DFT results

DFT-r2SCAN run on SrPtAsO6 (P312) finished: site moments (Pt) = 0.27 μB, site moments (O) = 0.10 μB
DFT-r2SCAN run on YBi7Ti6O24 (P1, No. 1) finished: distance to the next valence band = 0.27 eV